[AM05] CdInGaSe₄ (No. 82) (remark: doubtful: it includes the strain energy of another functional's geometry): energy of mixing from CdIn2Se4 and CdGa2Se4 in the I-4 structure = -0.437 meV/atom